Compound  Space group  Case  Method  Remark  Result  experimental value
Zr2SnS2Se4  #156  constrained to the Zr2TiS2Se4 lattice  GW (G0W0@HSE06)  -  theoretical minimum direct band gap 1.860 eV  -
chalcopyrite CuAlTe2  -  at 1 gigapascals  HSE06  -  theoretical bandgap 2.2 eV  CuAlTe2 (I-42d) at ambient pressure: band gap = 2.06 eV (approximate)
Hf2AuC  #160  constrained to the Nb2AuC lattice  r²SCAN  -  mean density of states in a window of roughly ±0.2 eV centred on EF 0.792 states/eV per atom; average Fermi velocity 3.221 10⁵ m/s; intraband plasma frequency ωp (isotropic average) 4.830 eV; ab-plane unscreened plasma frequency 5.511 eV; ħω_p,c 3.039 eV; directionally averaged resistivity–mean free path product 9.331 10⁻¹⁶ Ω m²  -
BaTeF6  #225  -  GGA-PBEsol  doubtful: two programs disagree under PBEsol  effective mass of electrons 1.32 m_0  -
Ca3BN3  #123  -  r²SCAN  -  formation energy from the elements -1.3 eV/atom  -
ZnCd2Se3  #156  under uniaxial strain of -3% in the [0001] direction  HSE06  without LO-TO splitting  ω_max(Γ) 236 cm-1  -
10H-SiC  P3m1  +0.5% uniaxial strain along [0001]  HSE06  -  theoretical bandgap 2.9 eV  unstrained SiC (2H, P63mc): band gap = 3.3 eV (indirect)
CdBe3STe3  #160  -  GGA-PBEsol  -  hole conductivity effective mass (directional harmonic mean) 0.350 m_0; polycrystalline shear modulus in the Voigt-Reuss-Hill approximation 30.51 GPa; aggregate Young's modulus Y (VRH) 78.17 GPa; elastic constant C11 101.1 GPa; elastic constant C12 34.00 GPa  -
LaBN2  R-3m  -2.25% biaxial strain in the (10-10) plane, other dimensions held  HSE06  -  theoretical minimum direct band gap 4.263 eV  -
Ba2ZrNbO6  Fm-3m  -  r²SCAN  -  formation energy from the elements -3.4 eV/atom  -
stannite Ag2CdSnSe4  -  +4.5% (110) biaxial strain  r²SCAN  without LO-TO splitting  ω_max(Γ) 218 cm-1  -
HgSb2Se2Cl2  C2/m  -  HSE06  -  theoretical minimum direct band gap 1.450 eV  -
ZnIn2SnN4  #82  -  PET-OMAD-S+D3(BJ) (machine-learned potential)  -  formation energy from the elements -0.1 eV/atom  -
ordered Mg0.2Cd0.8Se  #160  -  r2SCAN+D4  -  theoretical bandgap 1.3 eV  -
W3NbGeSi7  P4mm  -  rVV10  -  mean density of states in a window of roughly ±0.4 eV centred on EF 0.215 states/eV per atom  -
Nb2V3Al  #166  -  r²SCAN  -  cell length a 4.907 Å; c-axis length 13.13 Å; crystal density 6.652 g/cm^3; average nearest-neighbor distance ⟨dNN⟩ 2.623 Å; min. Nb–1NN distance 2.884 Å; longest Nb bond length in the first coordination shell 3.296 Å  -
Ge5SSe3Te  #160  -  r²SCAN  -  effective mass of electrons 0.25 m_0  -
1T-HfS2  P-3m1  at 1 GPa  rVV10  -  lowest zone-centre optic mode frequency (negative when imaginary) 141.9 cm-1  -
In2GaAlN4  P-42m  -  HSE06  -  theoretical bandgap 1.9 eV  -
Mg2SnTe2Se2  #3  at 6 gigapascals  B1WC  -  theoretical minimum direct band gap 0.673 eV  -
ordered Ta0.75Nb0.25Ru  #44  -  PET-OMAD-S (machine-learned potential)  -  average volume per atom 15 Å³/atom  -
BaCaOTe  #186  -  r²SCAN  -  average volume per atom 31 Å³/atom  -
Mn2CoSn  #216  +2% (111) biaxial strain  MACE-MPA-0 (machine-learned potential)  -  average volume per atom 14 Å³/atom  -
AgAlSiO4  #82  -  MACE-MPA-0 (machine-learned potential)  without LO-TO splitting  ω_max(Γ) 927 cm-1  -